Computed values

Task: estimate the r2SCAN meta-GGA result for Ga5Al3N8 (P3m1, No. 156).
Answer: lowest optical phonon frequency at Γ (imaginary shown as negative) 66.34 cm⁻¹, average electronic part of the relative permittivity 4.916, static refractive index n(0) averaged over directions 2.217 and optical anisotropy Δn (n_e − n_o) 0.031